Computed values

Mn1 O4 Sn1 Zn1 (space group Imma, orthorhombic), 119Sn Mössbauer spectroscopy; DFT (r2SCAN); isomer shift against CaSnO3 or SnO2 (Sn) 0.30 mm/s; quadrupole splitting (Sn) 0.84 mm/s; field gradient Vzz (Sn) -9.49 ×10²¹ V/m²; field gradient's asymmetry (Sn) 0.67
Ca1 La1 Pt2 Si2 (space group P3̄m1, trigonal); DFT (r2SCAN); resistivity times mean free path along worst axis 37.3 ×10⁻¹⁶ Ω m²
Mg2 S6 Sb1 Tl3 (space group C2/m, monoclinic); DFT (r2SCAN); electron mass (at 3° from the normal to the ab plane) 0.37 m_e; electron mass (along b) 0.64 m_e; electron mass (at 3° from a) 0.80 m_e
B2 O7 Rb2 U1 (space group C2/c, monoclinic); DFT (r2SCAN); electrons per atom (filled shells, B 2p) 1.1; band centre from the valence band top (filled shells, B 2p) -4.24 eV; electrons per atom (filled shells, O 2p) 4.7; band centre from the valence band top (filled shells, O 2p) -2.32 eV
C₈H₁₉N₃O₂SSn₂ (space group P1̄, triclinic); r²SCAN+rVV10; calculated band gap 3.61 eV
Sc2 Zn1 Zr1 (space group P4mm, tetragonal); DFT (r2SCAN); volume 21.6 Å³ per atom
Ag3Au7Al2 (space group P-1); DFT (r2SCAN); mean Bader charge (Ag) 0.18 e; mean Bader charge (Au) -0.62 e; mean Bader charge (Al) 1.92 e
Cs4 K1 O6 Re1 (space group C2/m, monoclinic); r²SCAN shifted to the HSE06 gap; refractive index at long wavelengths 1.97; electronic permittivity 3.90; refractive index at 589 nm 2.05; birefringence at long wavelengths 0.024; birefringence at 589 nm 0.028; Abbe number 17
Cr1 Mo2 Si1 (space group Ama2, orthorhombic); DFT (r2SCAN); formation energy -0.23 eV per atom
Cu1 Mg6 Zn1 (space group I4/mmm, tetragonal); DFT (r2SCAN); mean interband ε2 from 800 to 2500 nm 46
Ba1 Fe1 Li3 N3 (space group R3̄, rhombohedral); DFT (r2SCAN); net magnetic moment 0.00 μB per atom
Cd2 K2 O3 (space group P2₁/c, monoclinic); DFT (r2SCAN); electron mass (along b) 0.24 m_e; electron mass (at 13° from a) 0.26 m_e; electron mass (at 13° from the normal to the ab plane) 0.30 m_e
Ba2MgAg (space group Cmcm); DFT (r2SCAN); quadrupole coupling size (Mg) 2.59 MHz; highest NQR line (Mg) 0.734 MHz; field gradient Vzz (Ag) -5.34 ×10²¹ V/m²; field gradient's asymmetry (Ag) 0.09
Bi5 Ca8 Sb1 (space group I4̄, tetragonal); r²SCAN+rVV10; resistivity times mean free path along worst axis 40.5 ×10⁻¹⁶ Ω m²
Pd4Cu3In2 (space group C2/m); DFT (r2SCAN); states at the Fermi level 0.32 per eV per atom
Co1 Ir2 Ti1 (space group P4/mmm, tetragonal); DFT (r2SCAN); absorption of a small sphere in water (400 to 700 nm) 6.8 μm²/μm³; absorption of a small sphere in water (700 to 1350 nm) 4.0 μm²/μm³